Ca₅S₄Se [No. 12], (010) surface plane, thickness t = 8.0 Å
functional: HSE12s
conduction band minimum below the vacuum level: 1.94 eV

MgScPd4Sn2 [R-3m], (11-20) surface, 4.6 Å film
functional: PBEsol
work function: 4.03 eV

Pt₄ScMgSi₂ [No. 38], palladium atom occupying a platinum lattice site (Pd_Pt) (site 2 of 2), sublattice concentration 1/12
functional: r2SCAN+SOC
remark: doubtful: it includes the strain energy of another functional's geometry
ΔE_sub: 0.27 eV

CoPt2 [I4/mmm]
functional: r2SCAN+rVV10
magnetic moment: 0.91 μB/atom